First-principles data

formula  space group  case  functional  distance from the Pd atom to its nearest neighbour, P (charge +1) [Å]
ordered In₀.₂₅Al₀.₇₅P  P-43m  interstitial Pd, an ordered alloy  DD-RSH-CAM  2.38